Simulation summary

Within HSE06 hybrid DFT, Ga-site Pb in cubic Ga₃AlP₄ (space group P-43m) (ordered phase of the alloy) is found to have a dNN(Pb–P) at q = +1 of 2.54 Å, an off-centre displacement of the Pb atom at charge +1 of 0.00 Å, a dNN(Pb–P) at q = -1 of 2.70 Å and an off-centre displacement of the Pb atom at charge -1 of 0.32 Å.